DFT results

| compound | system | theory | result |
|---|---|---|---|
| gaseous AsN | name: arsenic mononitride | ωB97X-D3(BJ) | As–N separation 1.594 Å |
| gaseous As(NMe2)2⁻ | singlet, anion of: bis(dimethylamido)arsenic | ωB97X-D3(BJ) | As–N interatomic distance (central atom to ligand) 1.908 Å; N–As–N angle 103 ° |